PBEsol + Kubo-Greenwood predicts that amorphous Mo48Si12O40 (melt-quenched, atoms at rest) (remark: the same calculation in r2SCAN missed its lab check on glasses; the true value may be far higher, owing to localization; its elements have begun to separate, so it may depend on the cell's size; a learned potential made the glass) has a ρ_res of 405 μΩ·cm.

rev-vdW-DF2 gives the band of the O-H stretch of OH bonded to Ge (one mode per cell) at the reacting site after the step O-H* + HfCl4 → O-HfCl3* + HCl on Ge(100)-(2×1) surface made up of H–Ge–Ge–OH dimers with all OH groups on one side of the row (supercell cross-section 1.3 nm²) (remark: not checked against measurements; the product may have lower forms) an absolute IR intensity A per cell (E-field perpendicular to the surface) of 18 km/mol.

TASK predicts that missing O atom with S added, near the boundary of amorphous SiO₂ on amorphous InGaZnO₄ (at a depth of 3.3 Å in amorphous InGaZnO₄ from interface 1) (remark: one site in one model; a metastable level in HSE06; the passivant doesn't stay bonded at the defect; includes a wider rearrangement of the stack; an unsure charge correction; the same calculation in HSE06 missed its lab check) has an ε(+5/+4) − E_VBM, a-InGaZnO₄ of 1.11 eV.

r2SCAN ΔSCF on r2SCAN+rVV10 geometries predicts that a Cl atom (bonded to Si; accepting an H bond from O) of intact adsorbed SiMeCl3 on hydroxylated m-HfO₂(1̄11) slab with 2.3 singly coordinated and 2.3 bridge-bonded OH groups per nm² of surface (adsorbate coverage of 0.76 per nm²) (remark: its lab check passed, but had no case like this; at best metastable, as a reacted form is lower) has a Cl 2p3/2 core-level binding energy (CLBE, from the surface's pre-adsorption vacuum level, aligned to one measured peak) of 204.05 eV.

PBE0-D3(BJ)/SMD//B3LYP-D4 predicts that Ge–N bond cleavage in GeF₃-NHGe(OH)₃ (a cluster model of an oxidized germanium nitride surface) by H₃PO₄ in aqueous solution (associative attack at 1 molar etchant, with 3 more water molecules included explicitly) (remark: this method missed its lab check; the change with temperature is unreliable) has a base-10 logarithm of the per-bond Eyring rate in s⁻¹ at 80 °C and an etchant concentration of 1 mol L⁻¹ of 3.7 and a base-10 logarithm of the per-bond Eyring rate in s⁻¹ at 160 °C and an etchant concentration of 1 mol L⁻¹ of 5.5.

ωB97M-V//r2SCAN+rVV10 gives the reaction Al(NMe3)* + 3 F* → Al vacancy + AlF3(NMe3)(g) at a top Al atom (originally bonded to 6 F) on α-AlF3(01-12) at its sixfold site (1.92 nm² cell) (remark: not checked against measurements; a state may be metastable) an E_des(etch product) of 5.18 eV.

hybrid DFT (HSE06) predicts that N incorporated on the O sublattice complexed with Hf incorporated on the La sublattice in A-type La₂O₃ (charge +1, spin 1/2, on the O site with 6 La at a mean 2.73 Å, about C1 symmetry, nucleus: N with 1 Hf at 2.32 Å, 1 O at 2.63 Å and 5 La at 2.65 to 3.28 Å, part of the defect and with the most spin) (remark: this charge is never the stable one) has a ¹⁴N principal hyperfine coupling constant (smallest in magnitude) of -18.3 MHz, a ¹⁴N principal hyperfine coupling constant (middle by magnitude) of -19.1 MHz, a ¹⁴N HFC tensor principal value of greatest magnitude of 88.3 MHz and a core spin-polarisation contribution to the ¹⁴N Fermi contact term of -37.3 MHz.

harmonic transition-state theory on optB88-vdW//rev-vdW-DF2 predicts that the reaction IrCp(CO)2* → IrCp(CO)* + CO* on Ir(211) precovered with 5.5 H per nm² (cell cross-section 1.82 nm^2) (remark: the same calculation in rev-vdW-DF2 missed its lab check on clean surfaces' barriers; may be too fast, as any rise to the separated fragments isn't counted) has a log10 of the reactive sticking coefficient at 300 °C, neglecting site blocking by the layer of 0.0.

DFT (r2SCAN) gives C incorporated on the O sublattice complexed with C incorporated on the Al sublattice in corundum (Al₂O₃) (charge 0, C1 symmetry, local vibrational mode: the 3rd highest of 3) (remark: its lab check passed, but had no case like this) a ν_harm of 973 cm⁻¹ and an ω_harm (both defect ¹²C → ¹³C) of 958 cm⁻¹.

PBE0-D3(BJ)//ωB97X-D3(BJ) gives the gas-phase dissociative electron attachment e⁻ + RhCp(CO)(thf) → RhCp(thf)⁻ (as loosely held pieces) + CO (thf: tetrahydrofuran) (remark: not checked against measurements; a ground state's spin is unsure) a thermochemical threshold at 0 K of 2.08 eV.

rev-vdW-DF2 gives an ordered monolayer of the amine C12H27N (R-NH2 → RNH2*, R = dodecyl) on bare Au(111) (remark: not checked against measurements; without the herringbone reconstruction; a small difference, which magnifies errors; at one density or more, not every molecule is bonded to the surface) a differential reaction energy per molecule from 4.58 to 5.49 molecules/nm² (negative = favorable) of -2.3 eV.

LAK on r2SCAN geometries predicts that a Ga atom (with a share of the trapped electrons; neighbours O at 1.84, 1.92 and 1.98 Å; nearest metal Ga at 2.40 Å; 1.66 Å from the defect) at an O vacancy holding one H (charge -1; as H on metal; the missing O was bonded to 3 Ga; nearest metals Ga at 1.6 Å, Ga at 1.7 Å, Ga at 2.1 Å, Ga at 3.2 Å and Ga at 3.6 Å) in amorphous Ga-Zn oxide (Ga:Zn = 5:1) (remark: such values missed their lab check; a learned potential made the glass; metals trap two of the electrons) has a C_Q(⁷¹Ga) of -28.9 MHz and an asymmetry parameter η of the electric field gradient tensor of 0.62.

r2SCAN+rVV10 predicts that the band of the bend of OH bonded to Hf and Si (one mode per cell) at the reacting site after the step O-HfCl3* + glycol → O-HfCl2(OCH2CH2OH)* + HCl (earlier: HfCl4 binds at O-H and loses Cl as HCl) on α-cristobalite SiO2(101) with 4.9 single silanols per nm² (1.6 nm² cell) (remark: not checked against measurements; the product may have lower forms) has an absolute IR intensity A per cell (E-field perpendicular to the surface) of 310 km/mol.

r2SCAN+rVV10 predicts that a lone aluminum adatom on monolayer MoTe₂ has a nearest-neighbour distance to Te at the preferred adsorption site of 2.87 Å, an adatom z coordinate at its ground-state site, with the clean surface's topmost atom at z = 0 of 1.96 Å, a Bader charge at the lowest-energy site of 0.74 e and a magnitude of the adatom's Hirshfeld magnetic moment (spin only) at the lowest-energy site of 0.01 Bohr magnetons.

DFT (r2SCAN) gives Na incorporated on the Nb sublattice in NbB₂ (space group P6/mmm, #191) a q_Bader(Na) of 0.79 e, a local magnetic moment on Na of 0 Bohr magnetons, a relaxation volume of 0.4 Å^3, a minimum Na-B distance of 2.44 Å and a minimum Na-Nb distance of 3.10 Å.

rev-vdW-DF2//r2SCAN+rVV10 predicts that the reaction BH3 → BH2* + H* (dissociative adsorption) on unpassivated Cu(111) surface (periodic surface cell, 0.88 nm²) (remark: r2SCAN+rVV10 missed its lab check on barriers) has an E_a from the adsorbed state of 0.59 eV, an E_TS − E(separated reactants) of -0.76 eV and a reverse barrier of 0.12 eV.